Calculations on the surface reaction RuF_ad → Ru_ad + F_ad on C/Ru(0001) (C precoverage 3.9 atoms nm⁻²) (1.02 nm² cell) with optB88-vdW//rev-vdW-DF2 (remark: the same calculation in rev-vdW-DF2 missed its lab check on clean surfaces' barriers; the search may have missed a lower arrangement of the layer) yield a barrier height from the adsorbed reactant to the transition state of 1.09 eV, a reverse activation energy relative to the separately adsorbed products of 0.13 eV and a coverage-induced shift of the transition-state energy from its clean-surface value, both relative to the gas phase of 0.18 eV.